DFT-HSE06 predicts that a (10-10)-oriented surface of trigonal Ru3CuAl2 (P-3m1) (10.9 Å thick layer) (remark: doubtful: it includes the strain energy of another functional's geometry) has a surface energy γ of 2.3 J m⁻². DFT-PBEsol predicts that a (100)-oriented surface of tetragonal MgHfZn (P4/nmm) (9.6 Å thick layer) has a surface energy γ of 1.4 J m⁻². DFT (LDA) predicts that the (010) surface of AgHgSI (P212121) (7.6 Å film) (remark: doubtful: it includes the strain energy of another functional's geometry) has a surface energy γ of 0.2 J m⁻². MACE-MPA-0 (machine-learned potential) predicts that a (100)-oriented surface of monoclinic Mn2Fe (C2/m) (17.3 Å thick layer) has a surface energy γ of 2.7 J m⁻². r²SCAN+SOC predicts that a (10-10)-oriented surface of rhombohedral Sc4Pd2AuGa (R-3m) (6.7 Å thick layer) (remark: doubtful: it includes the strain energy of another functional's geometry) has a surface energy γ of 1.4 J m⁻². BEEF-vdW predicts that a (010)-oriented surface of monoclinic CuCdAlS3 (Cm) (5.7 Å thick layer) (remark: doubtful: it includes the strain energy of another functional's geometry) has a surface energy γ of 0.5 J m⁻². MACE-MPA-0 (machine-learned potential) gives a (110)-oriented surface of tetragonal Fe3Co2 (P4/mmm) (7.9 Å thick layer) a surface energy γ of 2.4 J m⁻². PET-MAD-S 1.6 (machine-learned potential) predicts that a (100)-oriented surface of tetragonal TiRh2Al (I4/mmm) (8.2 Å thick layer) has a surface energy γ of 2.1 J m⁻². GAM gives a (100)-oriented surface of orthorhombic Ba2SrGe6 (Immm) (9.3 Å thick layer) (remark: doubtful: it includes the strain energy of another functional's geometry) a surface energy γ of 0.5 J m⁻². PET-OMat-S (machine-learned potential) gives a (11-20)-oriented surface of hexagonal Hf4ZnAlN2 (P-6m2) (6.4 Å thick layer) a surface energy γ of 1.7 J m⁻². PET-OMat-S (machine-learned potential) predicts that a (110)-oriented surface of Heusler YPd2Sn (9.5 Å thick layer) has a surface energy γ of 0.9 J m⁻². r²SCAN+SOC predicts that the (110) surface of Pt5Ag4 (I4/mmm) (12.0 Å film) has a surface energy γ of 1.4 J m⁻². r²SCAN+SOC gives a (101)-oriented surface of tetragonal Hf5MoRu4 (P4/mmm) (12.6 Å thick layer) (remark: doubtful: it includes the strain energy of another functional's geometry) a surface energy γ of 2.9 J m⁻². r²SCAN+rVV10 gives a (110)-oriented surface of L10 VRh (9.5 Å thick layer) a surface energy γ of 3.1 J m⁻². rVV10 predicts that a (110)-oriented surface of tetragonal Zr4CN3 (P4/mmm) (11.5 Å thick layer) (remark: doubtful: it includes the strain energy of another functional's geometry) has a surface energy γ of 1.7 J m⁻². GAM predicts that the (100) surface of CsRbCaCl4 (I4mm) (13.3 Å film) (remark: doubtful: it includes the strain energy of another functional's geometry) has a surface energy γ of 0.2 J m⁻². PET-MAD-S 1.6 (machine-learned potential) gives a (100)-oriented surface of monoclinic Ti2TaAl9 (C2/m) (6.8 Å thick layer) a surface energy γ of 1.7 J m⁻². DFT-HSE06 gives the (100) surface of LaAg2Zn2 (I4/mmm) (6.4 Å film) (remark: doubtful: it includes the strain energy of another functional's geometry) a surface energy γ of 0.9 J m⁻². vdW-DF3-opt2 predicts that a (100)-oriented surface of tetragonal BaRh2Zn2 (I4/mmm) (9.0 Å thick layer) (remark: doubtful: it includes the strain energy of another functional's geometry) has a surface energy γ of 1.1 J m⁻². BEEF-vdW predicts that a (100)-oriented surface of tetragonal U2Ni2Sn (P4/mbm) (10.0 Å thick layer) (remark: doubtful: it includes the strain energy of another functional's geometry) has a surface energy γ of 1.7 J m⁻². DFT-PBEsol gives a (100)-oriented surface of tetragonal SrCuSeF (P4/nmm) (6.0 Å thick layer) a surface energy γ of 0.7 J m⁻². DFT (LDA) gives the (100) surface of Sr2ZnWO6 (I4/m) (8.3 Å film) (remark: doubtful: it includes the strain energy of another functional's geometry) a surface energy γ of 1.6 J m⁻². r²SCAN+SOC gives the (100) surface of Y5PtS4 (I4/mmm) (7.8 Å film) (remark: doubtful: it includes the strain energy of another functional's geometry) a surface energy γ of 1.2 J m⁻². DFT-r2SCAN predicts that a (100)-oriented surface of tetragonal MgLaIrGe2 (I-4m2) (12.5 Å thick layer) has a surface energy γ of 1.3 J m⁻².